Simulation summary

| formula | symmetry | functional | remark | formation energy per atom [eV per atom] |
|---|---|---|---|---|
| bismuth ruthenium oxide BiRuO3 | R3c | DFT (PBEsol) | doubtful: it includes the strain energy of another functional's geometry | -0.98 |